1. unsupported (011) nanosheet comprising 8 cationic layers of orthorhombic Pca21-Hf0.5Zr0.5O2, polar axis c, Hf and Zr in alternate planes, at +1.5% biaxial strain, bare, faces named by its polarization as cut: r2SCAN+rVV10 (remark: not checked against measurements; the film left that phase as it relaxed, and what it became depends on the search) mean cation q_Bader (cation layer 7 from the +P face) 2.64 e, mean cation q_Bader (cation layer 8 from the +P face) 2.61 e
2. substrate-free HfO2 film 8 cation layers thick, cut parallel to the (-101) plane of the monoclinic P21/c crystal, NH3 coverage of 3 per 35 Å² on each side: r2SCAN+rVV10 (remark: not checked against measurements; some molecules are loosely bound and turn easily; sensitive to the arrangement of H) ⟨q_Bader⟩ of cations in cation layer 7 (numbered from the higher-E_vac side) 2.65 e, ⟨q_Bader⟩ of cations in cation layer 8 (numbered from the higher-E_vac side) 2.61 e